{"compound": "monoclinic CaBrCl", "space_group": "P2₁/m", "method": "r2SCAN+rVV10", "avg. Bader vol. (Ca) [Å^3]": 13.5, "avg. Bader vol. (Br) [Å^3]": 40.1, "avg. Bader vol. (Cl) [Å^3]": 35.4}
{"compound": "orthorhombic Hf₄Zn₃In", "space_group": "Pmmm", "method": "r2SCAN", "avg. Bader vol. (Hf) [Å^3]": 17.2, "avg. Bader vol. (Zn) [Å^3]": 18.9, "avg. Bader vol. (In) [Å^3]": 23.7}
{"compound": "hexagonal Gd₃Ni₇B₂", "space_group": "P6₃/mmc", "method": "r2SCAN", "avg. Bader vol. (Gd) [Å^3]": 16.1, "avg. Bader vol. (Ni) [Å^3]": 13.5, "avg. Bader vol. (B) [Å^3]": 8.1}
{"compound": "triclinic Mg(AsF₆)₂", "space_group": "P-1", "method": "r2SCAN+rVV10", "avg. Bader vol. (Mg) [Å^3]": 4.6, "avg. Bader vol. (As) [Å^3]": 5.1, "avg. Bader vol. (F) [Å^3]": 13.4}
{"compound": "orthorhombic Sr₂Au₆GeSi", "space_group": "Pmmn", "method": "r2SCAN", "avg. Bader vol. (Sr) [Å^3]": 19.3, "avg. Bader vol. (Au) [Å^3]": 26.5, "avg. Bader vol. (Ge) [Å^3]": 16.0, "avg. Bader vol. (Si) [Å^3]": 11.3}
{"compound": "BaSrSb2As2", "space_group": "Pm", "method": "r2SCAN+rVV10", "avg. Bader vol. (Ba) [Å^3]": 27.7, "avg. Bader vol. (Sr) [Å^3]": 19.9, "avg. Bader vol. (Sb) [Å^3]": 36.4, "avg. Bader vol. (As) [Å^3]": 31.0}
{"compound": "tetragonal SrCa₂AlO", "space_group": "P4/mmm", "method": "r2SCAN", "avg. Bader vol. (Sr) [Å^3]": 20.1, "avg. Bader vol. (Ca) [Å^3]": 15.6, "avg. Bader vol. (Al) [Å^3]": 52.9, "avg. Bader vol. (O) [Å^3]": 16.8}
{"compound": "orthorhombic PdAu₅In₂", "space_group": "Pbam", "method": "r2SCAN", "avg. Bader vol. (Pd) [Å^3]": 16.9, "avg. Bader vol. (Au) [Å^3]": 19.2, "avg. Bader vol. (In) [Å^3]": 15.3}
{"compound": "LiCu3Br4", "space_group": "I-42m", "method": "r2SCAN", "avg. Bader vol. (Li) [Å^3]": 3.8, "avg. Bader vol. (Cu) [Å^3]": 15.9, "avg. Bader vol. (Br) [Å^3]": 33.4}
{"compound": "Hf3RhPd2Al3", "space_group": "P-62m", "method": "r2SCAN", "avg. Bader vol. (Hf) [Å^3]": 14.5, "avg. Bader vol. (Rh) [Å^3]": 30.4, "avg. Bader vol. (Pd) [Å^3]": 27.1, "avg. Bader vol. (Al) [Å^3]": 8.8}
{"compound": "BaScHS2", "space_group": "P4/mmm", "method": "r2SCAN", "avg. Bader vol. (Ba) [Å^3]": 25.7, "avg. Bader vol. (Sc) [Å^3]": 10.4, "avg. Bader vol. (H) [Å^3]": 12.0, "avg. Bader vol. (S) [Å^3]": 29.2}
{"compound": "orthorhombic PdAgAu₁₄", "space_group": "Amm2", "method": "r2SCAN", "avg. Bader vol. (Pd) [Å^3]": 15.9, "avg. Bader vol. (Ag) [Å^3]": 15.2, "avg. Bader vol. (Au) [Å^3]": 17.6}
{"compound": "TlSbCl6", "space_group": "C2/c", "method": "r2SCAN+rVV10", "avg. Bader vol. (Tl) [Å^3]": 31.1, "avg. Bader vol. (Sb) [Å^3]": 12.2, "avg. Bader vol. (Cl) [Å^3]": 28.1}
{"compound": "monoclinic LiScAs₂O₇", "space_group": "C2", "method": "r2SCAN", "avg. Bader vol. (Li) [Å^3]": 3.7, "avg. Bader vol. (Sc) [Å^3]": 8.3, "avg. Bader vol. (As) [Å^3]": 7.4, "avg. Bader vol. (O) [Å^3]": 15.7}
{"compound": "tetragonal MgHfIn₂", "space_group": "P4/mmm", "method": "r2SCAN", "avg. Bader vol. (Mg) [Å^3]": 6.6, "avg. Bader vol. (Hf) [Å^3]": 20.8, "avg. Bader vol. (In) [Å^3]": 28.6}
{"compound": "tetragonal MgAu₆", "space_group": "P4/mmm", "method": "r2SCAN", "avg. Bader vol. (Mg) [Å^3]": 5.5, "avg. Bader vol. (Au) [Å^3]": 21.0}